{"compound": "otherwise adsorbate-free GaSb(110) surface", "system": "reaction Cl* + H* → HCl(g) (recombinative desorption) at two bonded surface atoms (Ga-Cl and Sb-H), 1.58 nm² surface cell", "method": "r2SCAN+rVV10", "transition-state Bader charge of the reacting Sb atom [e]": -0.24, "transition-state Bader charge of the reacting Ga atom [e]": 0.56, "transition-state Bader charge of the reacting H atom [e]": 0.04, "transition-state Bader charge of the reacting Cl atom [e]": -0.52}